Computed values

Formula; Case; Theory; Remark; Stable charge across the gap of amorphous In2O3 [e]
substitutional Hf on an In site near the amorphous HfO2/amorphous In2O3 interface; site in the amorphous In2O3 film, 6.6 Å off interface 1, CN = 6 (O); TASK; "one site in one model; shallow levels aren't counted"; 1